Calculated properties

LDA (VWN) gives a sheet of hafnium diselenide a hole effective mass m_h* harmonically averaged over directions of 0.160 m0. revTPSS gives SrCaVO4 (I4mm) a calculated energy band gap of 0.00 eV. GFN1-xTB (tight binding) gives ordered Ga0.75Al0.25As0.75Sb0.25 (Cm, monoclinic) (-1.6% [001] uniaxial strain) a volume per atom of 24.4 Å³ per atom. vdW-DF2 predicts that YNi2Si2 (I4/mmm) (remark: doubtful: it includes the strain energy of another functional's geometry) has an E_form of -0.61 eV per atom. PBEsol predicts that alpha-germanium(IV) nitride has a lattice parameter a of 8.230 angstrom, a length of lattice vector c of 5.951 angstrom, a density ρ of 5.212 g/cm³ and a ⟨d_NN⟩ of 1.835 angstrom. Experimentally, Ge3N4 (P31c) has a = 8.196, c = 5.93 Å (α) and a density of 5.25 g/cm³ (α). PBE+rVV10L gives CuAu-I ordered In0.5Ga0.5As (P-4m2, tetragonal) (remark: doubtful: it includes the strain energy of another functional's geometry) an E_form of -0.23 eV per atom. SevenNet-l3i5 (machine-learned potential) gives hcp Li (P63/mmc) (+3.6% biaxial strain in the (11-20) plane) a strain energy E_s of 2.399 meV atom⁻¹ and a half-trace of the in-plane stress tensor (compression negative) of 0.718 GPa. r²SCAN gives a sheet of Sb2STe2 (-1.2% in-plane biaxial strain) a ⟨d_NN⟩ of 2.684 angstrom, a geometric thickness (center to center of the outermost atoms) of 7.518 angstrom, a shortest bond length from S to its first coordination sphere of 2.451 angstrom and a d_max from S to its first coordination shell of 2.451 angstrom. r²SCAN gives SbB4As5 (R3m, rhombohedral) a volume per atom of 16.4 Å³ per atom. PBE predicts that Cu2HgSnO4 (copper mercury tin oxide) (I-42m, tetragonal) (remark: doubtful: it includes the strain energy of another functional's geometry) has an E_form of -0.62 eV per atom. r²SCAN gives a sheet of tungsten diselenide (+1% in-plane biaxial strain) a ⟨d_NN⟩ of 2.541 angstrom, a geometric thickness (center to center of the outermost atoms) of 3.299 angstrom, a shortest bond length from Se to its first coordination sphere of 2.541 angstrom and a d_max from Se to its first coordination shell of 2.541 angstrom. r2SCAN+SOC predicts that face-centered cubic tantalum metal has a DOS near E_F (about ±0.2 eV) of 1.168 states/eV per atom and an average electron speed at the Fermi level of 5.628 10⁵ m/s. PBEsol predicts that W3Mo2 (C2/m) (+4.5% shear strain between [001] and [010]) has a ⟨d_NN⟩ of 2.668 angstrom, a shortest bond length from Mo to its first coordination sphere of 2.666 angstrom and a d_max from Mo to its first coordination shell of 2.779 angstrom. PBE predicts that CaB2SnO6 (R-3, rhombohedral) (under 4 GPa) has an electron effective mass m* of 0.72 m0. GFN1-xTB (tight binding) predicts that Cu3AgBr4 (copper silver bromide) (P-43m, cubic) has a hole effective mass m_h* harmonically averaged over directions of 2.315 m0, a G_H of 9.04 GPa, a Hill Young's modulus E_H of 25.49 GPa, a C11 of 55.56 GPa and a C12 of 43.53 GPa. HSE06@PBE gives alpha-germanium monotelluride (R3m, rhombohedral) (+2.25% (0001) biaxial strain, out-of-plane dimension fixed) a calculated direct gap E_g,dir of 1.127 eV. MACE-MPA-0 (machine-learned potential) predicts that ordered Ga0.5Al0.5Sb (Pmc21, orthorhombic) (remark: without LO-TO splitting) has a highest-frequency Γ mode without LO–TO splitting of 286 cm-1. PBE gives a sheet of HfTaSe4 (hafnium tantalum selenide) (+3% in-plane biaxial strain) a calculated energy band gap of 0.00 eV. r²SCAN gives HfTiC2 (P-6m2) a DOS near E_F (about ±0.2 eV) of 0.124 states/eV per atom. GW (G0W0 from PBE) gives aluminum nitride a calculated energy band gap of 5.84 eV. In experiments on AlN (P63mc), the band gap is 6.0 eV (hexagonal). GW (G0W0 from PBE) gives InCu7O4 (indium copper oxide) (C2/m, monoclinic) a calculated energy band gap of 0.58 eV. PBEsol gives anatase-type SnO2 (I41/amd) (-3% uniaxial strain along [110], other dimensions held) a static k value of 9.2. In experiments on unstrained SnO2 (P42/mnm), the static permittivity is 12.5. MACE-MPA-0 (machine-learned potential) predicts that ordered In0.5Al0.5N (R-3m, rhombohedral) has an E_form of -0.38 eV per atom. PBEsol predicts that Al2In4P5Sb (Pm, monoclinic) (-4.5% [001] uniaxial strain) has an electron effective mass m* of 0.11 m0.